First-principles data

the CuAsO4 (110) surface (No. 109) (film thickness 9.0 Å) was studied in TM, where its calculated smallest direct gap equals 0.484 eV.
Co substituting for Al in AlY3O6 (No. 36) (1/4 substitution) was studied in DFT-PBEsol (remark: doubtful: the cell isn't fully relaxed), where its substitution energy equals 5.83 eV.
Within hybrid DFT (HSE06), a (001)-oriented film of RuLa5Te4 (around 10 Å in thickness, indices relative to the ordered structure's axes) is found to have a density of states within about 0.2 eV of the Fermi level of 0.500 states/eV per atom.
Within DFT-PBEsol, the CuPd2V (110) surface (No. 123) (film thickness 7.7 Å) is found to have a density of states within about 0.2 eV of the Fermi level of 0.915 states/eV per atom.
Sn6Ru4Y (No. 121) was studied in MACE-MPA-0 (machine-learned potential), where its volume equals 21.4 Å³ per atom.
Within hybrid DFT (HSE06), Hg substituting for Cd (site 3 of 4) in ZnCdTe2 (No. 8) (with 25% mercury) is found to have a lattice constant a of 16.70 Å, a lattice constant b of 4.473 Å, a lattice constant c of 15.54 Å, a mean distance from the doped site to its 4 nearest neighbours of 2.826 Å and a change in volume per atom of -0.023 %.
A neutral missing Mo atom in TlAlMo2O8 (thallium aluminum molybdate) (No. 164) (36-atom host supercell) was studied in WC, where its net spin moment of the cell equals 6 μB and its largest spin moment on one atom equals 1.177 μB.
The (11-20) surface of Ag5Cu (P-3m1) (8.5 Å film) was studied in DFT (LDA) (remark: doubtful: it includes the strain energy of another functional's geometry), where its surface energy equals 1.32 J/m².
La5Ag4Cu (P4/mmm) was studied in hybrid DFT (HSE06) (remark: doubtful: it includes the strain energy of another functional's geometry), where its formation energy equals -0.25 eV per atom.
Within PET-OMat-S (machine-learned potential), CuBaAsS4 (No. 82) is found to have a shear modulus (Hill average) of 11.41 GPa, a Young's modulus (Hill average) of 30.20 GPa, an elastic constant C11 of 58.69 GPa, an elastic constant C12 of 22.95 GPa, an elastic constant C13 of 23.50 GPa and an elastic constant C33 of 25.90 GPa.
Within hybrid DFT (HSE06), neutral Ni on the Ti site in Cu3Ni3Ti2 (No. 155) (32-atom host supercell) is found to have a density of states within about 0.4 eV of the Fermi level of 0.411 states/eV per atom.
Within DFT (r2SCAN), C16N8H48BrCl3 (No. 1) is found to have a formation energy of -0.30 eV per atom.
Neutral Sb on the Hf site in Ni4ZrHf2Sb4 (No. 121) (33-atom host supercell) was studied in DFT (r2SCAN), where its mean outward shift of the defect site's first shell of neighbours equals -0.026 Å and its largest shift of a host atom equals 0.071 Å.
Within r2SCAN+rVV10, the AlCoRhRu (11-20) surface (No. 156) (film thickness 8.2 Å) is found to have a density of states within about 0.2 eV of the Fermi level of 0.733 states/eV per atom, a spin polarisation near the Fermi level of -24.76 % and a largest spin moment on one atom of 2.248 μB.
Within DFT (r2SCAN), IrBiO4 (P21/c) is found to have a volume of 12.6 Å³ per atom.
Within hybrid DFT (HSE06), Mg substituting for Au in α-AuTi (1/16 substitution) (remark: doubtful: it includes the strain energy of another functional's geometry) is found to have a substitution energy of 0.61 eV.
Ag4Pt11Ir (No. 40) (two solute atoms far from each other) was studied in r2SCAN+SOC (remark: doubtful: it includes the strain energy of another functional's geometry), where its interaction energy of the pair (negative for attraction) equals -0.012 eV.
Ga substituting for Ge in Mn2Ni3Ge (R-3m) (1 in 4) was studied in hybrid DFT (HSE06), where its density of states within about 0.4 eV of the Fermi level equals 0.345 states/eV per atom, its spin polarisation near the Fermi level equals -22.21 %, its net spin moment of the cell equals 39.69 μB and its largest spin moment on one atom equals 4.341 μB.
Within hybrid DFT (HSE06), Ga6Al9AsP11Sb3 (C2) is found to have a lattice constant a of 5.620 Å, a lattice constant b of 28.09 Å and a lattice constant c of 8.886 Å.
A neutral missing In atom (6-fold site) in In4ZnCdO8 (No. 12) (28-atom host supercell) was studied in r2SCAN+rVV10, where its net spin moment of the cell equals 3 μB and its largest spin moment on one atom equals 0.440 μB.
Li substituting for Ag in Zn3AgBa2 (No. 69) (1/4 substitution) was studied in DFT (r2SCAN), where its density of states within about 0.4 eV of the Fermi level equals 0.736 states/eV per atom.
S substituting for Te in hexagonal gallium telluride (No. 194) (1/16 substitution) was studied in rVV10, where its substitution energy equals -0.54 eV.
Within rev-vdW-DF2, PtNa2I6 (No. 148) is found to have a calculated band gap of 0.96 eV.
Neutral S on the Se site (site 8 of 9) in Sn3Ti2SSe9 (No. 1) (30-atom cell, μ_i = μ_i(pure element)) was studied in DFT (LDA) (remark: doubtful: it includes the strain energy of another functional's geometry), where its formation energy equals -0.32 eV.